crystal & space group & functional & result \\
\hline
C5H6MnN8 & Fdd2, orthorhombic & r2SCAN+rVV10 & electrons per atom (filled shells, H 1s) 0.6; band centre from the valence band top (filled shells, H 1s) -6.63 eV \\
Ca2In3Ga & Pmm2 & r2SCAN & electrons per atom (filled shells, In 5s) 1.1; band centre from the Fermi level (filled shells, In 5s) -6.22 eV; electrons per atom (filled shells, In 5p) 2.5; band centre from the Fermi level (filled shells, In 5p) -2.72 eV; electrons per atom (filled shells, Ga 4s) 1.2; band centre from the Fermi level (filled shells, Ga 4s) -6.73 eV \\
CaBeTeO5 & C2/c, monoclinic & r2SCAN & electrons per atom (filled shells, Te 5s) 0.7; band centre from the valence band top (filled shells, Te 5s) -9.65 eV; electrons per atom (filled shells, Te 5p) 1.3; band centre from the valence band top (filled shells, Te 5p) -5.56 eV; electrons per atom (filled shells, O 2p) 5.1; band centre from the valence band top (filled shells, O 2p) -2.29 eV \\
Tl3PbIn3I8 & R-3m, rhombohedral & r2SCAN+rVV10 & electrons per atom (filled shells, In 5s) 1.9; band centre from the valence band top (filled shells, In 5s) -3.03 eV; electrons per atom (filled shells, In 5p) 1.0; electrons per atom (filled shells, I 5p) 5.2; band centre from the valence band top (filled shells, I 5p) -2.43 eV \\
Y5Hf3N8 & R-3m, rhombohedral & r2SCAN & electrons per atom (filled shells, Y 4d) 1.6; band centre from the Fermi level (filled shells, Y 4d) -3.95 eV; electrons per atom (filled shells, Hf 5d) 2.1; band centre from the Fermi level (filled shells, Hf 5d) -4.40 eV; electrons per atom (filled shells, N 2p) 4.2; band centre from the Fermi level (filled shells, N 2p) -4.35 eV \\
TiIrCuGa & F-43m, cubic & r2SCAN & electrons per atom (filled shells, Ga 4s) 1.2; band centre from the Fermi level (filled shells, Ga 4s) -7.71 eV; electrons per atom (filled shells, Ga 4p) 2.7; band centre from the Fermi level (filled shells, Ga 4p) -3.92 eV \\
PaOCl & C2/m & r2SCAN+rVV10 & electrons per atom (filled shells, Pa 6d) 1.7; band centre from the valence band top (filled shells, Pa 6d) -5.27 eV; electrons per atom (filled shells, Pa 5f) 1.8; band centre from the valence band top (filled shells, Pa 5f) -1.52 eV; electrons per atom (filled shells, O 2p) 4.5; band centre from the valence band top (filled shells, O 2p) -6.57 eV \\
Zr2NiAu3Al2 & P3m1 & r2SCAN & electrons per atom (filled shells, Al 3p) 2.6; band centre from the Fermi level (filled shells, Al 3p) -3.50 eV \\
KSrInTe3 & Cmcm & r2SCAN+rVV10 & electrons per atom (filled shells, K 3p) 6.0; band centre from the valence band top (filled shells, K 3p) -13.88 eV; electrons per atom (filled shells, In 5s) 1.1; band centre from the valence band top (filled shells, In 5s) -5.85 eV; electrons per atom (filled shells, In 5p) 1.9; electrons per atom (filled shells, Te 5s) 1.8 \\
Mg17RhAl11 & Cm, monoclinic & r2SCAN & electrons per atom (filled shells, Rh 4d) 8.8; band centre from the Fermi level (filled shells, Rh 4d) -2.60 eV; electrons per atom (filled shells, Al 3p) 3.1; band centre from the Fermi level (filled shells, Al 3p) -3.17 eV \\
C16H10AgF6N4O2Sb & P-1, triclinic & r2SCAN+rVV10 & electrons per atom (filled shells, H 1s) 0.6; band centre from the valence band top (filled shells, H 1s) -5.95 eV; electrons per atom (filled shells, F 2p) 5.6; band centre from the valence band top (filled shells, F 2p) -4.45 eV \\
EuSn2P2 & R-3m & r2SCAN+rVV10 & electrons per atom (filled shells, P 3p) 3.7; band centre from the Fermi level (filled shells, P 3p) -3.72 eV \\
CrRuIr6 & P4/mmm, tetragonal & r2SCAN & electrons per atom (filled shells, Cr 3d) 5.0; band centre from the Fermi level (filled shells, Cr 3d) -2.46 eV; electrons per atom (filled shells, Ru 4d) 7.2; band centre from the Fermi level (filled shells, Ru 4d) -3.45 eV; electrons per atom (filled shells, Ir 5d) 7.8; band centre from the Fermi level (filled shells, Ir 5d) -3.85 eV \\
CeCu3Cr4O12 & Im-3, cubic & r2SCAN+U & electrons per atom (filled shells, Ce 5d) 1.3; band centre from the Fermi level (filled shells, Ce 5d) -4.52 eV; electrons per atom (filled shells, Ce 4f) 0.9; band centre from the Fermi level (filled shells, Ce 4f) -2.21 eV; electrons per atom (filled shells, Cu 3d) 9.2; band centre from the Fermi level (filled shells, Cu 3d) -3.12 eV \\
LaZnGa2Al & I-4m2, tetragonal & r2SCAN & electrons per atom (filled shells, Ga 4s) 1.1; band centre from the Fermi level (filled shells, Ga 4s) -7.37 eV; electrons per atom (filled shells, Ga 4p) 2.5; band centre from the Fermi level (filled shells, Ga 4p) -3.27 eV; electrons per atom (filled shells, Al 3p) 2.1; band centre from the Fermi level (filled shells, Al 3p) -4.03 eV \\
FePd9Sn2 & P4/mmm, tetragonal & r2SCAN & electrons per atom (filled shells, Fe 3d) 6.3; band centre from the Fermi level (filled shells, Fe 3d) -4.16 eV; electrons per atom (filled shells, Pd 4d) 9.4; band centre from the Fermi level (filled shells, Pd 4d) -2.79 eV; electrons per atom (filled shells, Sn 5s) 1.4; band centre from the Fermi level (filled shells, Sn 5s) -7.66 eV \\